Simulation summary

r2SCAN+rVV10 run on α-cristobalite SiO2(101) with 4.9 single silanols per nm², etch step (*O)Si(CH3)3 + HF(g) + H2O(g) → *OH + H2O(g) + SiF(CH3)3(g) (HF breaking the last Si-O back bond, with H2O as the proton's relay), 1.63 nm² cell finished: highest occupied level of the slab (before the step, relative to vacuum) = -7.30 eV, lowest unoccupied level of the slab (before the step, relative to vacuum) = -1.37 eV, change in the cell's outward dipole (at the transition state, from the surface before the step) = -0.40 e Å